Calculated properties

Al4 Au3 Ca2 Si2 in Cmmm, no. 65 by MACE-MPA-0 (machine-learned potential) -> formation energy -0.58 eV per atom
Al7 As2 P4 Sb1 in P1, no. 1 by DFT-PBEsol -> formation energy -0.45 eV per atom
Ti1 V3 in Cmcm, no. 63 by DFT-HSE06 (remark: doubtful: it includes the strain energy of another functional's geometry) -> formation energy 0.07 eV per atom
wolframite-type GaNbO4 by MACE-MPA-0 (machine-learned potential) -> formation energy -2.42 eV per atom
Mo1 S3 Se1 V1 in Pm, no. 6 by r2SCAN+D3(BJ)-ATM -> formation energy -0.97 eV per atom
Al4 Ca2 In1 Pt3 in P-4m2, no. 115 by DFT-HSE06 -> formation energy -0.90 eV per atom
C1 Ge3 in Pmmn, no. 59 by DFT-HSE06 (remark: doubtful: it includes the strain energy of another functional's geometry) -> formation energy 0.44 eV per atom
Pu4S3OF4 in I-42m by DFT-PBEsol -> formation energy -2.64 eV per atom
Au1 Bi2 Cs3 Rb2 in R-3m, no. 166 by AM05 (remark: doubtful: it includes the strain energy of another functional's geometry) -> formation energy -0.38 eV per atom
CaMn4Ge6 in I-42m by DFT-HSE06 (remark: doubtful: it includes the strain energy of another functional's geometry) -> formation energy 0.28 eV per atom
Cr1 Mn1 Ti1 V1 in P4mm, no. 99 by DFT-r2SCAN -> formation energy 0.02 eV per atom
TaV3Mn4Co8 in Pm-3m by DFT-r2SCAN -> formation energy -0.25 eV per atom
Cu5 Rh1 in P4/mmm, no. 123 by BLYP (remark: doubtful: it includes the strain energy of another functional's geometry) -> formation energy 0.08 eV per atom
S2 Sb3 Se1 in P1, no. 1 by rev-vdW-DF2 -> formation energy -0.19 eV per atom
ordered CoGa0.2Al0.8 in P4/mmm, no. 123 by DFT-HSE06 (remark: doubtful: it includes the strain energy of another functional's geometry) -> formation energy -0.38 eV per atom
ordered Hf0.875Zr0.125Si in Cm, no. 8 by MS-PBEl (remark: doubtful: it includes the strain energy of another functional's geometry) -> formation energy -0.78 eV per atom